Crystal	Case	Method	Remark	Result
α-cristobalite SiO2(101) with 4.9 single silanols per nm²	band of the O-H stretch of OH bonded to La and Si (one mode per cell) at the reacting site after the step La-O-H* + HfCl4 → La-O-HfCl3* + HCl (earlier: LaCp3 binds at O-H and loses Cp as CpH, then H2O replaces the grafted group's Cp with OH, releasing CpH (twice)), 1.6 nm² cell	rev-vdW-DF2	not checked against measurements; the product may have lower forms	surface-normal component of the infrared intensity per cell 2.3 km/mol
β-Si3N4(0001) with 6.0 NH2 and 6.0 NH per nm²	band of the symmetric N-H stretch of weakly hydrogen-bonded NH2 bonded to Hf and Si (one mode per cell) at the reacting site after the step N-H* + HfCl4 → N-HfCl3* + HCl, 1.5 nm² cell	PBEsol	not checked against measurements; the product may have lower forms	surface-normal component of the infrared intensity per cell 1.0 km/mol
hydroxylated α-Al2O3(0001), with 15.3 bridging OH per nm²	band of the antisymmetric Al-O stretch of O bonded to three Al (one mode per cell) at the reacting site after the step O-SiMe3* + Al2Me6 → O-Al2Me5* + SiMe4 (earlier: SiMe3(NMe2) binds at O-H and loses NMe2 as HNMe2), 1.4 nm² cell	PBEsol	not checked against measurements; the product may have lower forms; rough, from few k-points	IIR per cell (in-plane, x + y) 320 km/mol
hydroxylated monoclinic HfO₂(1̄11) slab carrying 2.3 bridging and 2.3 terminal OH groups per square nanometer	band of the Si-O stretch of O bonded to Hf and Si (one mode per cell) at the reacting site after the step O-H* + SiMe3Cl → O-SiMe3* + HCl, in-plane cell area of 1.3 nm²	r²SCAN+rVV10	not checked against measurements; the product may have lower forms	surface-normal component of the infrared intensity per cell 170 km/mol
otherwise H-saturated Si(110) surface	band of the bend of SiH bonded to three Si (mixed with the bend of SiH bonded to Ge and two Si; 4 modes per cell) beside the reacting site before the step SiH2Cl2(g) → SiH2Cl* + Cl* (at two bonded surface atoms (bare Si and bare Ge)), in-plane cell area of 1.3 nm²	PBEsol	not checked against measurements; rough, from few k-points	IIR per cell (in-plane, x + y) 1200 km/mol
bare Mo(110)	band of the bend of NH bonded to three Mo (2 modes per cell) at the reacting site after the step NH2* → NH* + H* (earlier: NH2 is adsorbed alone), 1.1 nm² cell	PBEsol	not checked against measurements; the product may have lower forms	surface-normal component of the infrared intensity per cell 0.4 km/mol
amorphous InGaZnO4 with 6.9 OH per nm²	band of the bend of OH bonded to two Zn (mixed with the bend of OH bonded to Ga; the higher in wavenumber of 2 such; one mode per cell) at the reacting site before the step O-SiH3* + H2O → O-SiH2(OH)* + H2 (earlier: SiH3(NiPr2) binds at O-H and loses NiPr2 as HNiPr2), 1.2 nm² cell	r²SCAN+rVV10	not checked against measurements; one small patch, and a learned potential made the glass	surface-normal component of the infrared intensity per cell 6.5 km/mol